First-principles data

YSc5Se3S3 (Cm)
functional: DFT (r2SCAN)
cell volume per atom: 19.7 Å³ per atom